formula	space group	functional	volume [Å³ per atom]
Al3CLa2	Imm2	PET-OMAD-S (machine-learned potential)	20.7